{"compound": "tetragonal CuInSe2 (101)/tetragonal Sr4P2O (110) stack", "method": "r2SCAN+rVV10 with HSE06 band edges", "VBO (CuInSe2 relative to Sr4P2O) [eV]": -0.766, "CBO (CuInSe2 relative to Sr4P2O) [eV]": -1.93}
{"compound": "tetragonal SrTiN2 (001)/tetragonal AlGaAs2 (001) [zincblende (100)] stack", "method": "r2SCAN+rVV10 with HSE06 band edges", "VBO (SrTiN2 relative to AlGaAs2) [eV]": -1.01, "CBO (SrTiN2 relative to AlGaAs2) [eV]": -0.846}